Au on Si's site near the interface of SiO2 on Si0.75Ge0.25(001) strained to Si, z = 3.6 Å into Si0.75Ge0.25, with z = 0 at interface 1 by HSE06 (remark: one site in one model; shallow levels aren't counted) -> charge state with minimum formation energy at the Si0.75Ge0.25 VBM 0.00 e, lowest-energy charge state with the Fermi level at the Si0.75Ge0.25 CBM -1 e
missing Si atom near the interface of pseudomorphic Si on Si0.75Ge0.25(001), at a depth of 7.6 Å in the Si0.75Ge0.25 from interface 1, with 1 Ge + 3 Si as nearest neighbors by r²SCAN (remark: one site in one model; shallow levels aren't counted; a broken-symmetry spin state) -> charge state with minimum formation energy at the Si0.75Ge0.25 VBM 0.00 e, lowest-energy charge state with the Fermi level at the Si0.75Ge0.25 CBM -2 e